Simulation summary

We ran r2SCAN+U on Ni$_{3}$Fe$_{8}$TeO$_{18}$ (Pc) and found that its bulk modulus is 199 GPa.
When MgFeInO$_{4}$ (R3m) is calculated with r2SCAN+U, the maximum local magnetic moment is 3.84 Bohr magnetons, the net magnetization is 0.00 T and the lowest energy among non-FM spin configurations, referenced to FM is -185 meV per magnetic atom.
We ran the RPA on a second structure type (on r2SCAN's orbitals) on NaCaBi (P4/nmm) (type: half-Heusler) and found that its RPA energy difference (half-Heusler minus reference structure) is 8 meV atom⁻¹ and its magnitude of the RPA total-energy difference relative to the half-Heusler phase is 8 meV atom⁻¹.
When Mn$_{4}$GaGe (110) (P2/m) is calculated with DFT-r2SCAN, the surface energy σ is 1.1 J/m^2.